Computed values

Formula  Space group  Case  Theory  Remark  Result
α-quartz germanium dioxide  P3121, trigonal  iridium substitutional on germanium, 1 out of 9  PBEsol  -  total spin magnetic moment of the cell 1 Bohr magnetons; maximum local spin moment 0.438 Bohr magnetons
HgTeSe2  C2/m  neutral Hg-on-Te antisite, 36-atom cell, from the pure elements  MS0  doubtful: it includes the strain energy of another functional's geometry  defect formation energy -0.09 eV
MgLaPd2Zn  I-4m2, tetragonal  (100) slab, slab thickness = 8.0 Å  PBEsol  -  work function Φ 3.55 eV
Nb2Pt3  Immm, orthorhombic  -  r2SCAN  -  formation enthalpy -0.73 eV/atom
KNaSmNbO5  P4/nmm, tetragonal  (100) slab, slab thickness = 11.3 Å  PBEsol  -  surface energy per unit area 0.75 J m-2
HfGaAl  P4/nmm  Sn substituting for Ga, 1 in 8  r2SCAN  -  DOS within ~0.4 eV of EF 0.395 states/eV per atom
Y4SiPTeSe  P2/m  -  HSE06  -  theoretical VBM–CBM gap 0.00 eV
BaLaZrTiN5  I4/mmm, tetragonal  -  WC  -  DOS within ~0.4 eV of EF 0.536 states/eV per atom